B3 C26 N3 (R3m) by r2SCAN+D4 -> bulk modulus 156 GPa
Ag3 F12 La1 Y2 (P3), (112̄0) face by r2SCAN meta-GGA -> surface energy 0.6 J/m²
CdZn2BeTe4 (I-42m) by r2SCAN+rVV10 -> volume 28 Å³ per atom
ordered Na₀.₅Li₀.₅F (P4/mmm) by HSE06 hybrid DFT -> calculated band gap 9.5 eV
O8 Sn1 Ti3 (P2) by G0W0@r2SCAN -> calculated excess of the least direct gap over the band gap by G0W0, before the exciton 0.20 eV
KMnS2 (C2/c) by r2SCAN meta-GGA -> shear modulus 8 GPa, Young's modulus 20 GPa
H4 Mg1 O8 V2 (C2), (100) face by r2SCAN+rVV10 -> ionization energy 7.1 eV
As1 Be4 Gd1 Hg15 Se19 (P1), (11̄0) face by r2SCAN+rVV10 -> surface energy 0.3 J/m²
(C₂H₆)(S₁₂) (R3̄m) by r2SCAN+rVV10 -> formation energy -0.1 eV per atom
Ca1 Hf3 O7 (R3̄m) by r2SCAN meta-GGA -> shear modulus 80 GPa, Young's modulus 205 GPa
Tm6Ni3Zn2 (Imm2), interstitial H by r2SCAN meta-GGA (remark: 4f moments left out) -> binding energy of one added H atom 1.06 eV, volume that one added H atom takes up 1.5 Å³, change of the cell's net moment with one H atom added -0.53 μB
As1 B1 Ge6 Ni16 Pt16 Si24 (P1) by r2SCAN meta-GGA -> magnetic moment 0.0 μB per atom
Ba1 Mg1 O4 Si1 (P6₃) by HSE06 hybrid DFT -> calculated band gap 5.9 eV
Al2 Cu1 Li1 O4 (P3̄m1) by r2SCAN meta-GGA -> formation energy -2.6 eV per atom
Cu6 In1 O8 (Fm3̄m), (111) face by r2SCAN meta-GGA -> surface energy 0.8 J/m²
Co1 F6 Mn1 Sn1 (R3) by HSE06 hybrid DFT -> magnetic moment 0.2 μB per atom
Lu1 Pb1 Rh2 (Fm3̄m) by DFT (PBEsol) -> magnetic moment 0.0 μB per atom
Nb, (110) face by r2SCAN meta-GGA -> adsorption energy of whole H2O in r2SCAN -0.60 eV
Ca2SbI (R-3m) by HSE06 hybrid DFT -> calculated least direct gap 2.16 eV, calculated band gap with spin-orbit coupling 1.53 eV
Re1 Zn5 Zr6 (Cmmm) by r2SCAN meta-GGA -> bulk modulus 125 GPa
O4 Si1 Zn2 (I4̄2d) by HSE06 hybrid DFT -> calculated least direct gap 4.76 eV, density 4.63 g/cm³, energy above competing phases 26 meV/atom; vs expt.: O4 Si1 Zn2 (willemite, R-3): band gap 5.4 eV, density 4 g/cm³ (specific gravity of mineral)
RbW2O6 (Fd-3m) by r2SCAN meta-GGA -> magnetic moment 0.1 μB per atom
GaAlAs2 (P63mc) by HSE06 hybrid DFT -> formation energy -0.5 eV per atom
CsCuHgSiS4 (I212121) by HSE06 hybrid DFT -> calculated least direct gap 3.44 eV, density 3.66 g/cm³, energy above competing phases 14 meV/atom